Relaxed structures from a DFT study of Si on Al's site in Ga7AlAs8 (F-43m)

They can include metastable forms and reference structures, such as a clean host or a free molecule. Learned potentials proposed many of the starting structures, and made any amorphous part.

A periodic cell (Al3As32Ga28Si, charge +1), relaxed in r2SCAN:
64
Lattice="0 11.3396 0 -11.3396 0 0 0 0 11.3396" pbc="T T T"
Ga -8.508 2.828 0.003
Al 0 5.66 -0.001
Al -5.676 11.335 0
As -7.081 1.43 1.426
As -1.412 1.419 1.413
As -9.905 4.256 1.427
As -4.245 4.253 1.403
As -7.084 7.09 1.403
As -1.42 7.09 1.419
As -9.918 9.925 1.412
As -4.246 9.915 1.42
Ga -8.504 0.008 2.828
Ga -11.327 2.832 2.827
Ga -5.635 2.838 2.832
Ga -2.83 5.648 2.83
Ga -8.496 5.699 2.834
Ga -11.336 8.508 2.826
Ga -5.689 8.505 2.829
Ga -2.827 11.338 2.826
As -4.25 1.404 4.25
As -1.404 4.253 4.244
As -7.083 9.931 4.246
As -1.42 9.915 4.245
As -9.916 1.42 4.255
As -7.054 4.28 4.282
As -9.931 7.084 4.251
As -4.284 7.052 4.284
Ga -2.834 2.838 5.635
Ga -8.497 8.501 5.635
Ga -5.669 0 5.67
Ga -8.504 2.833 5.692
Ga -11.337 5.667 5.67
Si -5.668 5.667 5.666
Ga -2.829 8.506 5.687
Al -0.001 11.335 5.675
As -7.09 1.407 7.088
As -1.427 1.43 7.08
As -9.93 4.246 7.089
As -4.283 4.282 7.053
As -7.053 7.053 7.053
As -1.404 7.091 7.083
As -9.906 9.909 7.08
As -4.244 9.931 7.083
Ga -2.829 0.009 8.504
Ga -5.694 2.833 8.502
Ga -0.004 2.828 8.507
Ga -8.503 5.643 8.502
Ga -2.834 5.7 8.496
Ga -11.327 8.508 8.505
Ga -5.636 8.502 8.496
Ga -8.508 11.331 8.506
As -9.924 1.411 9.923
As -4.257 1.421 9.916
As -7.089 4.246 9.929
As -1.427 4.255 9.904
As -9.915 7.079 9.915
As -4.25 7.085 9.929
As -7.081 9.909 9.905
As -1.413 9.924 9.916
Ga -2.827 2.831 11.327
Ga -5.669 5.667 11.335
Ga -8.505 8.508 11.327
Ga -2.827 8.509 11.336
Ga 0.001 11.337 11.337

A periodic cell (Al3As32Ga28Si, charge -1), relaxed in r2SCAN with forces of up to 0.13 eV/Å left:
64
Lattice="0 11.3396 0 -11.3396 0 0 0 0 11.3396" pbc="T T T"
Ga -0.009 0.012 0.009
Ga -8.52 8.521 0
Ga -2.839 8.513 0.013
As -7.09 1.396 1.385
As -1.431 1.42 1.431
As -9.925 4.262 1.42
As -4.255 4.259 1.411
As -7.106 7.087 1.413
As -1.405 7.087 1.404
As -9.936 9.934 1.428
As -4.264 9.912 1.436
Ga -8.512 0.015 2.834
Ga -11.337 2.842 2.84
Ga -5.687 2.83 2.817
Ga -8.551 5.717 2.845
Ga -2.848 5.698 2.848
Ga -5.722 8.511 2.85
Ga -0.014 8.513 2.839
Ga -2.853 11.335 2.851
As -7.122 4.257 4.221
As -9.929 1.421 4.26
As -4.258 1.423 4.256
As -1.41 4.259 4.254
As -9.935 7.13 4.28
As -4.293 7.105 4.293
As -7.124 9.933 4.266
As -1.437 9.912 4.263
Si -4.885 4.851 4.885
Ga -8.511 2.848 5.687
Ga -2.819 2.831 5.683
Ga -11.332 5.665 5.668
Ga -2.851 8.512 5.722
Al -11.33 11.317 5.674
Ga -5.663 11.332 5.662
Ga -8.458 8.469 5.761
As -6.963 6.989 6.963
As -7.088 1.418 7.087
As -1.387 1.397 7.089
As -9.913 4.278 7.108
As -4.222 4.257 7.121
As -1.413 7.087 7.105
As -9.918 9.926 7.101
As -4.267 9.934 7.123
Ga -8.516 0.013 8.515
Ga -2.835 0.015 8.512
Ga -11.338 2.845 8.5
Ga -5.688 2.847 8.51
Ga -2.846 5.717 8.55
Ga -8.454 5.771 8.453
Ga -5.762 8.469 8.457
Ga 0 8.52 8.518
As -9.934 1.434 9.933
As -4.26 1.421 9.928
As -7.107 4.278 9.913
As -1.422 4.261 9.924
As -9.926 7.097 9.926
As -4.281 7.13 9.935
As -7.102 9.925 9.917
As -1.427 9.933 9.935
Ga -8.501 2.846 11.337
Ga -2.841 2.842 11.338
Al -11.333 5.67 11.331
Ga -5.669 5.665 11.332
Al -5.675 11.316 11.329

A periodic cell (Al7As64Ga56Si, charge +1), relaxed in r2SCAN:
128
Lattice="-11.3396 0 11.3396 0 11.3396 11.3396 -11.3396 11.3396 0" pbc="T T T"
Ga -2.837 2.837 0.002
Ga -5.67 5.668 0.012
Ga -8.501 8.501 0.001
Ga -11.34 11.337 0.001
As -1.417 1.416 1.417
As -4.252 4.252 1.423
As -7.086 7.086 1.423
As -9.922 9.921 1.418
Ga -2.838 0.001 2.838
Ga -0.001 2.837 2.837
Ga -11.338 8.501 2.838
Ga -8.502 11.338 2.838
As -4.253 1.422 4.253
As -7.085 4.254 4.254
As -1.423 4.252 4.252
As -9.917 7.087 4.253
As -4.255 7.085 4.255
As -12.764 9.915 4.251
As -7.088 9.916 4.253
As -9.916 12.764 4.252
Ga -5.67 0.011 5.67
Ga -11.328 5.669 5.67
Al -5.67 5.669 5.67
Ga -0.011 5.668 5.67
Ga -14.171 8.507 5.697
Ga -8.504 8.504 5.677
Al -11.339 11.339 5.671
Ga -5.67 11.327 5.67
Ga -14.176 14.175 5.676
Ga -8.507 14.171 5.698
As -7.087 1.422 7.086
As -9.917 4.252 7.088
As -4.254 4.254 7.085
As -12.746 7.087 7.088
As -7.085 7.085 7.085
As -1.422 7.086 7.086
As -15.591 9.932 7.088
As -9.925 9.925 7.086
As -4.253 9.916 7.088
As -7.088 12.745 7.088
As -12.754 12.754 7.085
As -9.933 15.59 7.089
Ga -8.501 0.001 8.501
Ga -11.338 2.837 8.503
Ga -14.171 5.697 8.509
Ga -8.504 5.676 8.504
Ga -16.981 8.507 8.509
Ga -11.332 8.511 8.51
Ga -5.677 8.504 8.504
Ga -0.001 8.501 8.501
Ga -14.169 11.348 8.51
Ga -8.511 11.332 8.511
Ga -2.838 11.338 8.502
Ga -17.003 14.175 8.503
Ga -11.348 14.168 8.511
Ga -5.698 14.171 8.507
Ga -14.176 17.003 8.503
Ga -8.507 16.981 8.508
As -9.923 1.415 9.923
As -12.764 4.25 9.915
As -7.088 4.252 9.917
As -15.592 7.087 9.935
As -9.926 7.086 9.926
As -4.254 7.087 9.917
As -18.429 9.915 9.916
As -12.757 9.924 9.923
As -7.086 9.925 9.925
As -1.417 9.921 9.922
As -15.594 12.755 9.925
As -9.924 12.757 9.923
As -4.251 12.764 9.915
As -12.756 15.594 9.924
As -7.088 15.59 9.933
As -9.916 18.427 9.916
Ga -8.502 2.837 11.338
Al -11.34 5.669 11.339
Ga -5.67 5.669 11.328
Ga -14.168 8.511 11.347
Ga -8.51 8.51 11.332
Ga -2.838 8.501 11.338
Al -17.008 11.339 11.339
Ga -11.34 11.34 11.339
Al -5.671 11.339 11.339
Ga -14.169 14.169 11.332
Ga -8.511 14.169 11.348
Al -11.34 17.007 11.339
As -7.088 7.087 12.746
As -15.592 15.591 12.747
As -9.915 4.25 12.764
As -12.754 7.085 12.753
As -15.593 9.925 12.755
As -9.923 9.924 12.756
As -4.251 9.915 12.764
As -18.429 12.763 12.763
As -12.756 12.756 12.755
As -7.085 12.754 12.754
As -9.924 15.594 12.756
As -12.763 18.428 12.763
Ga -14.175 5.676 14.175
Ga -8.508 5.697 14.171
Ga -17.003 8.504 14.175
Ga -11.347 8.511 14.168
Ga -5.697 8.507 14.171
Ga -14.168 11.332 14.168
Ga -8.51 11.348 14.169
Ga -16.982 14.169 14.171
Ga -11.332 14.169 14.168
Ga -5.676 14.175 14.176
Ga -14.171 16.982 14.171
Ga -8.504 17.003 14.176
As -9.934 7.087 15.591
As -12.755 9.925 15.593
As -7.088 9.932 15.591
As -15.592 12.745 15.592
As -9.926 12.755 15.594
As -18.394 15.624 15.623
As -12.747 15.591 15.592
As -15.625 18.393 15.625
Ga -14.175 8.504 17.003
Ga -8.509 8.508 16.982
Al -11.34 11.339 17.008
Ga -14.171 14.169 16.982
Ga -8.504 14.175 17.003
Si -17.01 17.008 17.01
As -9.916 9.915 18.429
As -12.763 12.763 18.429
As -15.623 15.623 18.395
As -18.394 18.395 18.394

A periodic cell (Al3As32Ga28Si, charge +1), relaxed in HSE06 with forces of up to 0.10 eV/Å left:
64
Lattice="0 11.3396 0 -11.3396 0 0 0 0 11.3396" pbc="T T T"
Ga -8.508 2.828 0.003
Al 0 5.66 -0.001
Al -5.676 11.335 0
As -7.081 1.43 1.426
As -1.412 1.419 1.413
As -9.905 4.256 1.427
As -4.245 4.253 1.403
As -7.084 7.09 1.403
As -1.42 7.09 1.419
As -9.918 9.925 1.412
As -4.246 9.915 1.42
Ga -8.504 0.008 2.828
Ga -11.327 2.832 2.827
Ga -5.635 2.838 2.832
Ga -2.83 5.648 2.83
Ga -8.496 5.699 2.834
Ga -11.336 8.508 2.826
Ga -5.689 8.505 2.829
Ga -2.827 11.338 2.826
As -4.25 1.404 4.25
As -1.404 4.253 4.244
As -7.083 9.931 4.246
As -1.42 9.915 4.245
As -9.916 1.42 4.255
As -7.054 4.28 4.282
As -9.931 7.084 4.251
As -4.284 7.052 4.284
Ga -2.834 2.838 5.635
Ga -8.497 8.501 5.635
Ga -5.669 0 5.67
Ga -8.504 2.833 5.692
Ga -11.337 5.667 5.67
Si -5.668 5.667 5.666
Ga -2.829 8.506 5.687
Al -0.001 11.335 5.675
As -7.09 1.407 7.088
As -1.427 1.43 7.08
As -9.93 4.246 7.089
As -4.283 4.282 7.053
As -7.053 7.053 7.053
As -1.404 7.091 7.083
As -9.906 9.909 7.08
As -4.244 9.931 7.083
Ga -2.829 0.009 8.504
Ga -5.694 2.833 8.502
Ga -0.004 2.828 8.507
Ga -8.503 5.643 8.502
Ga -2.834 5.7 8.496
Ga -11.327 8.508 8.505
Ga -5.636 8.502 8.496
Ga -8.508 11.331 8.506
As -9.924 1.411 9.923
As -4.257 1.421 9.916
As -7.089 4.246 9.929
As -1.427 4.255 9.904
As -9.915 7.079 9.915
As -4.25 7.085 9.929
As -7.081 9.909 9.905
As -1.413 9.924 9.916
Ga -2.827 2.831 11.327
Ga -5.669 5.667 11.335
Ga -8.505 8.508 11.327
Ga -2.827 8.509 11.336
Ga 0.001 11.337 11.337

A periodic cell (Al3As32Ga28Si, net moment 1 μB), relaxed in HSE06:
64
Lattice="0 11.3396 0 -11.3396 0 0 0 0 11.3396" pbc="T T T"
Ga -8.507 2.83 -0.001
Al -0.004 5.659 0.003
Ga -2.831 8.505 0.003
Al -5.677 11.332 0.002
As -7.082 1.428 1.416
As -1.412 1.417 1.413
As -9.907 4.255 1.417
As -4.243 4.251 1.398
As -7.085 7.092 1.399
As -1.423 7.085 1.422
As -9.92 9.924 1.412
As -4.252 9.913 1.422
Ga -8.508 0.006 2.827
Ga -11.329 2.829 2.827
Ga -5.643 2.832 2.829
Ga -2.84 5.639 2.839
Ga -8.502 5.692 2.83
Ga -5.697 8.495 2.839
Ga -0.004 8.505 2.83
Ga -2.83 11.332 2.83
As -4.246 1.41 4.246
As -1.4 4.251 4.243
As -9.925 7.09 4.246
As -7.084 9.935 4.243
As -9.915 1.42 4.254
As -7.049 4.285 4.268
As -4.291 7.045 4.289
As -1.423 9.913 4.251
Ga -2.83 2.832 5.644
Ga -8.503 8.505 5.643
Ga -5.667 0 5.667
Ga -8.502 2.835 5.685
Ga -11.335 5.668 5.667
Si -5.681 5.655 5.679
Ga -2.84 8.495 5.695
Al -0.003 11.332 5.676
As -4.269 4.286 7.048
As -7.05 7.066 7.049
As -7.084 1.415 7.083
As -1.416 1.427 7.081
As -9.921 4.252 7.084
As -1.4 7.092 7.084
As -9.908 9.919 7.08
As -4.242 9.935 7.084
Ga -2.828 0.007 8.507
Ga -5.686 2.835 8.5
Ga 0 2.83 8.506
Ga -8.502 5.651 8.501
Ga -2.831 5.691 8.502
Ga -11.329 8.508 8.507
Ga -5.644 8.505 8.502
Ga -8.506 11.336 8.505
As -9.918 1.417 9.918
As -4.255 1.421 9.915
As -7.084 4.253 9.92
As -1.417 4.255 9.908
As -9.915 7.082 9.915
As -4.247 7.089 9.924
As -7.081 9.919 9.907
As -1.413 9.923 9.918
Ga -11.337 -0.001 11.336
Ga -2.827 2.828 11.328
Ga -5.668 5.668 11.334
Ga -8.508 8.509 11.329

A periodic cell (Al3As32Ga28Si, charge -1), relaxed in HSE06:
64
Lattice="0 11.3396 0 -11.3396 0 0 0 0 11.3396" pbc="T T T"
Ga -0.011 0.013 0.01
Ga -2.842 8.506 0.011
As -7.09 1.398 1.386
As -1.434 1.423 1.433
As -9.921 4.265 1.421
As -4.258 4.259 1.415
As -7.101 7.088 1.409
As -1.408 7.082 1.408
As -9.935 9.935 1.432
As -4.266 9.911 1.433
Ga -8.507 0.013 2.841
Ga -11.335 2.844 2.844
Ga -5.69 2.833 2.823
Ga -8.543 5.718 2.848
Ga -0.012 8.506 2.841
Ga -2.854 5.696 2.853
Ga -5.721 8.511 2.856
Ga -2.854 11.332 2.853
As -7.12 4.264 4.231
As -9.925 1.422 4.266
As -4.257 1.427 4.256
As -1.415 4.259 4.257
As -9.926 7.131 4.287
As -4.3 7.101 4.3
As -7.126 9.924 4.278
As -1.435 9.91 4.265
Si -4.889 4.854 4.888
Ga -2.825 2.835 5.688
Ga -8.511 2.853 5.695
Ga -11.327 5.663 5.668
Ga -2.857 8.512 5.721
Al -11.33 11.317 5.677
Ga -5.66 11.329 5.66
Ga -8.447 8.455 5.778
As -6.927 6.961 6.925
As -7.087 1.414 7.086
As -1.388 1.399 7.089
As -9.903 4.29 7.116
As -4.232 4.265 7.119
As -1.41 7.088 7.099
As -9.915 9.923 7.099
As -4.278 9.924 7.126
Ga -8.435 5.795 8.435
Ga -5.778 8.454 8.446
Ga -8.519 0.015 8.518
Ga -2.841 0.013 8.506
Ga -11.336 2.851 8.495
Ga -5.695 2.853 8.509
Ga -2.849 5.718 8.542
Ga -11.338 8.52 8.521
As -9.936 1.439 9.935
As -4.266 1.422 9.924
As -7.115 4.289 9.902
As -1.423 4.265 9.921
As -9.922 7.089 9.921
As -4.287 7.131 9.926
As -7.1 9.923 9.914
As -1.432 9.934 9.934
Ga -2.846 2.845 11.335
Ga -8.496 2.851 11.334
Al -11.334 5.672 11.333
Ga -5.668 5.663 11.327
Ga -8.522 8.52 11.338
Al -5.678 11.317 11.329

A periodic cell (Al3As32Ga28Si, charge +1), relaxed in DD-RSH-CAM:
64
Lattice="0 11.3396 0 -11.3396 0 0 0 0 11.3396" pbc="T T T"
Ga -8.508 2.828 0.004
Al 0.001 5.66 -0.001
Al -5.675 11.335 -0.001
As -7.076 1.424 1.421
As -1.411 1.419 1.413
As -9.911 4.261 1.422
As -4.245 4.253 1.402
As -7.083 7.09 1.402
As -1.415 7.083 1.414
As -9.917 9.925 1.412
As -4.253 9.92 1.415
Ga -8.505 0.008 2.829
Ga -11.328 2.831 2.828
Ga -5.636 2.838 2.832
Ga -2.831 5.647 2.831
Ga -8.496 5.698 2.834
Ga -11.337 8.509 2.826
Ga -5.69 8.505 2.83
Ga -2.826 11.337 2.826
As -4.249 1.405 4.248
As -1.404 4.253 4.244
As -9.93 7.085 4.249
As -7.082 9.932 4.246
As -9.919 1.417 4.259
As -7.049 4.285 4.288
As -4.288 7.049 4.287
As -1.415 9.92 4.251
Ga -2.834 2.839 5.636
Ga -8.497 8.501 5.636
Ga -5.669 0 5.669
Ga -8.505 2.832 5.693
Ga -11.336 5.667 5.669
Si -5.667 5.668 5.666
Ga -2.83 8.505 5.688
Al 0 11.335 5.675
As -4.289 4.286 7.048
As -7.048 7.047 7.048
As -7.089 1.407 7.088
As -1.422 1.424 7.075
As -9.93 4.247 7.088
As -1.404 7.091 7.082
As -9.912 9.913 7.075
As -4.244 9.931 7.082
Ga -2.83 0.009 8.505
Ga -5.694 2.832 8.503
Ga -0.005 2.828 8.507
Ga -8.504 5.642 8.502
Ga -2.834 5.699 8.495
Ga -11.328 8.507 8.505
Ga -5.637 8.502 8.496
Ga -8.508 11.33 8.506
As -9.922 1.413 9.922
As -4.26 1.418 9.919
As -7.088 4.247 9.929
As -1.422 4.26 9.911
As -9.918 7.076 9.918
As -4.249 7.086 9.928
As -7.077 9.914 9.911
As -1.413 9.924 9.916
Ga -2.828 2.83 11.327
Ga -5.669 5.667 11.335
Ga -8.506 8.508 11.328
Ga -2.827 8.509 11.337
Ga 0.001 11.338 11.337

A periodic cell (Al3As32Ga28Si, charge -1), relaxed in DD-RSH-CAM:
64
Lattice="0 11.3396 0 -11.3396 0 0 0 0 11.3396" pbc="T T T"
Ga -0.012 0.013 0.011
Ga -2.842 8.507 0.012
As -7.086 1.394 1.381
As -1.434 1.424 1.433
As -9.923 4.268 1.42
As -4.258 4.26 1.417
As -7.1 7.087 1.407
As -1.405 7.077 1.405
As -9.935 9.935 1.432
As -4.269 9.913 1.433
Ga -8.507 0.014 2.841
Ga -11.337 2.845 2.845
Ga -5.692 2.834 2.823
Ga -8.545 5.721 2.849
Ga -0.013 8.507 2.841
Ga -2.857 5.699 2.857
Ga -5.724 8.511 2.857
Ga -2.856 11.333 2.854
As -7.119 4.271 4.235
As -9.928 1.421 4.269
As -4.258 1.431 4.257
As -1.416 4.26 4.257
As -9.927 7.135 4.289
As -4.311 7.099 4.31
As -7.128 9.924 4.278
As -1.434 9.912 4.268
Si -4.889 4.851 4.888
Ga -2.825 2.835 5.69
Ga -8.511 2.854 5.697
Ga -11.326 5.661 5.667
Ga -2.858 8.511 5.724
Al -11.328 11.314 5.677
Ga -5.658 11.327 5.658
Ga -8.442 8.45 5.78
As -6.909 6.946 6.907
As -7.085 1.413 7.084
As -1.383 1.395 7.084
As -9.901 4.291 7.118
As -4.236 4.272 7.117
As -1.408 7.087 7.099
As -9.913 9.923 7.096
As -4.278 9.924 7.129
Ga -8.428 5.799 8.428
Ga -5.781 8.449 8.441
Ga -8.52 0.017 8.519
Ga -2.841 0.015 8.507
Ga -11.336 2.851 8.495
Ga -5.697 2.853 8.509
Ga -2.85 5.721 8.544
Ga -11.338 8.52 8.522
As -9.937 1.44 9.936
As -4.27 1.421 9.928
As -7.117 4.291 9.9
As -1.421 4.268 9.923
As -9.922 7.084 9.921
As -4.289 7.135 9.927
As -7.097 9.922 9.912
As -1.432 9.935 9.934
Ga -2.846 2.846 11.337
Ga -8.496 2.852 11.334
Al -11.332 5.67 11.331
Ga -5.667 5.662 11.326
Ga -8.523 8.52 11.338
Al -5.678 11.314 11.327

A periodic cell (Al3As32Ga28Si, net moment 1 μB), relaxed in DD-RSH-CAM:
64
Lattice="0 11.3396 0 -11.3396 0 0 0 0 11.3396" pbc="T T T"
Al -0.006 5.661 0.005
Ga -2.828 8.508 0.004
Al -5.675 11.33 0.005
As -7.081 1.417 1.408
As -1.413 1.42 1.411
As -9.919 4.255 1.408
As -4.247 4.253 1.402
As -7.084 7.09 1.402
As -1.425 7.078 1.424
As -9.915 9.923 1.412
As -4.258 9.911 1.424
Ga -8.507 0.007 2.831
Ga -11.329 2.828 2.831
Ga -5.648 2.828 2.821
Ga -2.847 5.64 2.847
Ga -8.507 5.688 2.82
Ga -5.695 8.489 2.846
Ga -0.004 8.508 2.827
Ga -2.828 11.331 2.827
As -4.243 1.414 4.242
As -1.402 4.251 4.246
As -9.921 7.093 4.242
As -7.085 9.933 4.246
As -9.915 1.421 4.264
As -7.043 4.294 4.253
As -4.313 7.022 4.312
As -1.425 9.911 4.257
Ga -2.822 2.827 5.647
Ga -8.509 8.514 5.648
Ga -5.665 0.004 5.663
Ga -8.49 2.845 5.679
Si -5.699 5.635 5.7
Ga -11.331 5.671 5.663
Ga -2.848 8.488 5.695
Al -0.006 11.33 5.674
As -4.253 4.291 7.043
As -7.044 7.082 7.042
As -7.081 1.417 7.082
As -1.408 1.418 7.08
As -9.918 4.254 7.081
As -1.403 7.089 7.083
As -9.919 9.928 7.08
As -4.247 9.933 7.083
Ga -2.831 0.006 8.505
Ga -11.337 2.832 8.503
Ga -5.679 2.844 8.491
Ga -8.492 5.656 8.491
Ga -2.822 5.687 8.507
Ga -11.33 8.505 8.506
Ga -5.649 8.513 8.507
Ga -8.504 11.338 8.503
As -9.918 1.419 9.917
As -4.263 1.42 9.914
As -7.082 4.253 9.917
As -1.408 4.255 9.918
As -9.916 7.073 9.914
As -4.243 7.093 9.921
As -7.08 9.928 9.918
As -1.413 9.924 9.916
Ga -11.335 -0.001 11.336
Ga -8.504 2.832 11.337
Ga -2.832 2.83 11.328
Ga -5.665 5.671 11.33
Ga -8.506 8.504 11.328
